With GGA-PBEsol, we obtain for the band of the bend of OH bonded to Si (mixed with the Si-O stretch of OH bonded to Si; the higher in wavenumber of 2 such; one mode per cell) at the reacting site before the step O-HfCl3* + tBuOH → O-HfCl2(OtBu)* + HCl (earlier: HfCl4 binds at O-H and loses Cl as HCl) on OH-terminated α-cristobalite SiO₂(101) with 4.9 single Si-OH groups per nm² (1.6 nm² cell) (remark: not checked against measurements; rough, from few k-points) an infrared intensity (per cell, summed over both in-plane directions) of 200 km/mol.
With BEEF-vdW on rescaled rev-vdW-DF2 geometries, we obtain for Si in place of one Ni atom 1.4 Å below the Al-terminated NiAl(100) surface (remark: the same calculation in rev-vdW-DF2 missed its lab check on pure metals; the clean slab may be magnetic; metastable, as the impurity lies over 1 eV lower away from the site) a substitution energy (Si taken from solid Si, Ni returned to ferromagnetic solid Ni) of 1.87 eV.
With r2SCAN with semicore states, we obtain for an O atom (bonded to 1 In, 1 Ga and 2 Zn at 1.97 to 2.16 Å) in amorphous mixed oxide of indium, gallium and zinc in the atomic proportions 2:1:2 (defect-free, quenched sample 6) (remark: such values missed their lab check; a learned potential made the glass) a quadrupole coupling C_Q of ¹⁷O of 2.87 MHz.
With HSE06 on r2SCAN geometries, we obtain for an O atom (bonded to 2 Ga and 1 Zn; 1.69 Å from the defect) at an O vacancy (charge +2; the missing O was bonded to 2 Ga and 1 Zn; nearest metals Ga at 2.0 Å, Ga at 2.4 Å, Zn at 2.9 Å, Ga at 3.0 Å and Zn at 3.7 Å) in gallium zinc oxide (amorphous, 2 Ga per 1 Zn) (remark: such values missed their lab check; a learned potential made the glass; includes a lasting rearrangement of the glass) a quadrupole coupling C_Q of ¹⁷O of -6.60 MHz.
With RPBE//rev-vdW-DF2, we obtain for CH2OH adsorbed on Ru(10-15) precovered with 1.8 (EtCp) per nm² (1.69 nm² cell) (remark: the same calculation in rev-vdW-DF2 missed its lab check on clean surfaces) a formation energy (against CH4(g), H2O(g) and H2(g)) of 1.54 eV.
Calculations on an F atom (in F5W; bonded to W; F-W 1.88 Å) of the adsorbed product of the step WF6 → WF5* + F* on bare Al(111) (coverage 0.91 per nm²) with r2SCAN+rVV10 (remark: the product may have lower forms) yield a height above the adsorbate-free surface's top heavy atom of 2.6 Å.
With r2SCAN+rVV10, we obtain for one Cd atom on free-standing monolayer 1H-MoTe2 with O in place of one Te of the upper face (remark: not checked against measurements) a barrier to pass through the sheet from where it lands (from above) of 3.12 eV and a barrier to pass through the sheet from where it lands (from below) of 2.74 eV.
Calculations on carbon interstitial near the heterointerface of an amorphous Al₂O₃ film on amorphous InGaZn₄O₇ (2.0 Å into the amorphous Al2O3 from interface 2, bonded to 1 Al + 2 O at charge +2, bonded to 2 Al + 1 O at charge 0, Fermi level at the VBM of amorphous InGaZn4O7, against graphite) with HISS (remark: one site in one model; not converged with the cell's size; not checked against measurements) yield a formation energy (charge +1) of 2.33 eV.
With PBEsol on r2SCAN geometries, we obtain for Pd interstitial in a-Ru₅₀Ti₅₀ (relaxed from the largest voids, mean over sites) (remark: not checked against measurements; a learned potential made the glass) a solution energy (against bulk Pd) of -0.36 eV and a solution energy at the easiest hop's saddle (against bulk Pd) of 0.93 eV.
Calculations on a boron phosphide layer on WSSe (S bottom, W middle, Se top) in AbA Ba stacking (sites lettered from the bottom, anions in capitals, strained to a common lattice) with LDA (remark: not checked against measurements) yield a calculated band gap of 0.78 eV.
Calculations on a Ga atom (bonded to 5 O; 3.98 Å from the defect) at an O vacancy (charge +2; the missing O was bonded to 1 In and 2 Ga; nearest metals Ga at 1.9 Å, Ga at 2.3 Å, In at 2.5 Å, In at 3.0 Å and Ga at 3.2 Å) in amorphous mixed oxide of indium, gallium and zinc in the atomic proportions 2:3:1 with r²SCAN (remark: such values missed their lab check; a learned potential made the glass) yield a quadrupole coupling C_Q of ⁷¹Ga of 17.0 MHz and a field-gradient asymmetry η of 0.59.
Calculations on an In atom (bonded to 5 O; 3.66 Å from the defect) at interstitial H (charge +1; as a hydroxyl; nearest metals In at 2.5 Å, Ga at 2.5 Å, Ga at 2.7 Å, Ga at 3.1 Å and Ga at 3.1 Å) in indium gallium oxide (amorphous, 1 In per 1 Ga) with r²SCAN (remark: not checked against measurements; a learned potential made the glass; includes a lasting rearrangement of the glass; without the cell's charged background, about 0.2 eV higher per unit of positive charge; with the core hole its sign may differ) yield an initial-state In 1s binding-energy shift (relative to its element's mean in the defect-free film) of 0.53 eV and an initial-state In 1s binding-energy shift (relative to the same atom without the defect) of 0.13 eV.
With HSE, we obtain for a threefold-coordinated N with a dangling bond (bonded to three Ga) near the Si₃N₄/GaN(11̄00) interface (1.1 Å into the GaN from interface 2) (remark: one site in one model; this method failed its lab check on Si and SiC) a transition level above valence band of GaN (0/-1) of 1.56 eV, a transition level below conduction band of GaN (0/-1) of 1.65 eV, a transition level above valence band of amorphous Si3N4 (0/-1) of 0.55 eV and a transition level below conduction band of amorphous Si3N4 (0/-1) of 3.89 eV.
Calculations on a single Sn atom adsorbed on Rh(100) with r2SCAN+rVV10 (remark: this method missed its lab check on metal adatoms; the program warned about an electronic state) yield an adsorption energy from the free atom (negative if bound) of -5.581 eV.
With harmonic transition-state theory on r2SCAN+rVV10//rev-vdW-DF2, we obtain for the surface reaction CH₂NC_ads → CH₂_ads + CN_ads on Mo₅Si₃(110), Si termination (remark: the same calculation in rev-vdW-DF2 missed its lab check on barriers) a log10 of the forward rate constant in s⁻¹ (200 °C) of 0.8, a log10 of the forward rate constant in s⁻¹ (300 °C) of 2.8, a log10 of the forward rate constant in s⁻¹ (400 °C) of 4.2 and a log10 of the backward rate constant in s⁻¹ (300 °C, per site at unit coverages) of -2.7.
With r2SCAN+rVV10, we obtain for Ti(OiPr)4 adsorbed on hydroxylated bixbyite In2O3(111), with 3.4 bridging OH per nm² (coverage 0.56 per nm², intact) a shortest bond from adsorbate O to surface In of 2.35 Å, a shortest bond from adsorbate Ti to surface O of 2.00 Å, a largest change in Ti-O bond length on adsorption of 0.102 Å and a largest change in C-O bond length on adsorption of 0.022 Å.
With transition-state theory with Eckart tunneling on PW6B95-D3(BJ)//ωB97X-D3(BJ), we obtain for the exchange reaction SiH(CH₂CH₃)₂(CH₃)(g) + Zn(C₂H₅)₂(g) → SiH(CH₂CH₃)₃(g) + Zn(C₂H₅)(CH₃)(g) (remark: not checked against measurements) a log10 of the rate constant in cm³ molecule⁻¹ s⁻¹ (100 °C, high-pressure limit) of -41.3, a log10 of the rate constant in cm³ molecule⁻¹ s⁻¹ (200 °C, high-pressure limit) of -36.2, a log10 of the rate constant in cm³ molecule⁻¹ s⁻¹ (300 °C, high-pressure limit) of -32.8 and a log10 of the rate constant in cm³ molecule⁻¹ s⁻¹ (400 °C, high-pressure limit) of -30.4.
With TASK on r2SCAN geometries, we obtain for InSb (F-43m) with Cd on 3.12% of the In sites (4.5×10²⁰ cm⁻³) (periodic array of neutral dopants, at the undoped r2SCAN+rVV10 lattice, no spin-orbit coupling) (remark: not checked against measurements) a dopant scattering potential for holes (rms matrix element times cell volume, between states 0.48 Å⁻¹ apart and 0.25 eV from the band edge) of 55 eV Å³.
With PBEsol on HSE06 geometries, we obtain for the complex formed by Al-site La and O-site F in alpha-Al₂O₃ (R3̄c) (charge 0, spin 1/2, about C1 symmetry, nucleus: F with 1 Al at 1.75 Å and 1 La at 2.22 Å, part of the defect, 2.72 Å from the atom with the most spin) (remark: this charge is never the stable one; in a test radical the isotropic part was over 25% off the all-electron value) an isotropic ¹⁹F hyperfine coupling a of 540 MHz and an axial ¹⁹F hyperfine coupling b (A∥ = a + 2b) of 100 MHz.
With r2SCAN ΔSCF on r2SCAN+rVV10 geometries, we obtain for a surface O atom (bonded to 2 Hf, and to Si of the adsorbate; 0.1 Å below the adsorbate-free surface's top heavy atom; one of 2 alike) beside reacted trisilylamine (split into H8NSi3 (on Hf and O) and H (on Hf)) on bare (001) surface of monoclinic HfO₂ (coverage 0.95 per nm²) (remark: its lab check passed, but had no case like this; the surface is metastable, as it has a lower form; other products may be lower) a core-level O 1s binding energy (from the vacuum level of the adsorbate-free surface, calibrated to one measured line) of 536.56 eV, a core-level O 1s binding-energy shift (relative to the substrate's own line) of 0.51 eV, an initial-state part of the O 1s shift (relative to the substrate's own line) of 0.15 eV and a final-state (screening) part of the O 1s shift (relative to the substrate's own line) of 0.36 eV.
With ωB97M-V with measured sublimation enthalpies and rev-vdW-DF2's formation energy of the solid, we obtain for the reaction 3 MoO2Br2(g) + 12 SiH3Cl(g) → MoSi2(s) + 2 MoOBr3(g) + 6 SiCl2(g) + 4 SiO(g) + 18 H2(g) (remark: this method missed its lab check) a reaction enthalpy at 298 K of 9.72 eV.
With rev-vdW-DF2, we obtain for the band of the scissor of NH2 bonded to Hf and Si (mixed with the scissor of NH2 bonded to Si; one mode per cell) at the reacting site after the step N-H* + HfCl4 → N-HfCl3* + HCl on β-Si₃N₄(101̄0) covered with NH₂ (4.5 nm⁻²) and NH (4.5 nm⁻²) (1.3 nm² cell) (remark: not checked against measurements; the product may have lower forms) an infrared intensity (per cell, field normal to the surface) of 17 km/mol.
With optB88-vdW//rev-vdW-DF2, we obtain for WO₂Cl₂* → WO₂Cl* + Cl* on Si-terminated tetragonal WSi₂(112) with 8.0 Cl/nm² preadsorbed (1.24 nm² cell) (remark: the same calculation in rev-vdW-DF2 missed its lab check on clean surfaces' barriers; the surface itself rearranges; the layer rearranges into a higher form than its reference, and a lower one may exist; an adsorbed state may be short-lived; the layer has a lower arrangement that the search missed; the saddle has no imaginary mode on a rigid slab; may include a further rebuilding of the surface) an activation barrier from the adsorbed reactant of 0.13 eV.
Calculations on MoCl4 adsorbed on Mo(110) precovered with 14.3 Al per nm² (1.12 nm² cell) with r2SCAN+rVV10//rev-vdW-DF2 (remark: the same calculation in rev-vdW-DF2 missed its lab check on clean surfaces; it may split as it lands; an adsorbed state may be short-lived) yield a change in adsorption energy from the clean surface (positive if weaker) of 2.14 eV.
Calculations on a surface Si atom (bonded to 3 Si, and to Mn of the adsorbate; 0.1 Å above the adsorbate-free surface's top heavy atom) beside the adsorbed product of the step Si-H* + MnCp2 → Si-Mn(C5H5)* + CpH on silicon (100) surface in the 2×1 reconstruction with one hydrogen atom bonded to each dimer atom (coverage 0.85 per nm²) with r2SCAN on r2SCAN+rVV10 geometries (remark: the product may have lower forms) yield a Bader charge of Si (ground state) of -0.09 e and a Bader charge of Si (with the core hole, counting its charge) of -1.36 e.
Calculations on Sr on Zr's site in monoclinic ZrO2 (P21/c) (charge -1, spin 1/2, about C1 symmetry, nucleus: Zr with 7 O at 2.03 to 2.44 Å, 2.04 Å from the atom with the most spin) with PBEsol on HSE06 geometries (remark: this charge is never the stable one) yield a quadrupole coupling eQVzz/h of ⁹¹Zr of 28.4 MHz and a net spin on the atom (in its Voronoi cell) of -0.012 electrons.
With rev-vdW-DF2, we obtain for the reaction Co(CO)* → Co* + CO* on Si-terminated CoSi₂(111) (remark: the barrier may be too low, as DFT didn't follow the whole path) a Co-C distance in the transition state (breaking bond) of 4.01 Å, a magnitude of the transition state's imaginary frequency (rigid slab) of 20 cm-1, a net Bader charge on the adsorbate in the transition state of -0.82 e and a zero-point correction to the forward barrier of -0.03 eV.
With r2SCAN on r2SCAN+rVV10 geometries, we obtain for intact adsorbed MeOH on F-covered anatase TiO₂(101) surface with 5.2 nm⁻² terminal and 5.2 nm⁻² bridging F (coverage 0.86 per nm²) a shift of the vacuum level by the adsorbate (relative to the adsorbate-free surface) of -0.88 eV.
With r2SCAN on HSE06 geometries, we obtain for Mn on Zn's site in wurtzite ZnO (P63mc) (charge 0, spin 5/2, about C3v symmetry, nucleus: O with 3 Zn at 1.96 to 1.97 Å and 1 Mn at 2.03 Å, 2.03 Å from the atom with the most spin, mean of 3 alike) a quadrupole coupling eQVzz/h of ¹⁷O of 1.34 MHz and a net spin on the atom (in its Voronoi cell) of 0.084 electrons.
Calculations on dissolved Ti in HfB2 (P6/mmm) (rich limits set by the pure elements or spontaneous vacancies, ignoring other compounds) with optB86b-vdW on r2SCAN geometries (remark: not checked against measurements; may not be converged with the cell's size; this route is in doubt) yield an equilibrium activation energy of diffusion as an interstitial, from its most stable site (Hf-rich) of 12.73 eV and an equilibrium activation energy of diffusion as an interstitial, from its most stable site (B-rich) of 15.85 eV.
Calculations on the reaction Al* + 3 F* + en(g) → Al vacancy + AlF3(en)(g) (en = ethylenediamine) at a top Al atom (originally bonded to 6 F) on α-AlF3(01-12) at its sixfold site (1.92 nm² cell) with HSE06-D3(BJ)//r2SCAN+rVV10 (remark: not checked against measurements) yield an overall reaction energy per atom removed of 3.21 eV.
Calculations on Ti-substituted Hf₀.₂₅Zr₀.₇₅O₂ (monoclinic, P21/c) with a Ti cation fraction of 3.12% (stress-free, one quasi-random Zr24Hf7TiO64 cell) with GGA-PBEsol (remark: not checked against measurements) yield a shortest edge of the pseudocubic cell of 5.111 Å, a middle edge of the pseudocubic cell of 5.194 Å and a longest edge of the pseudocubic cell of 5.284 Å.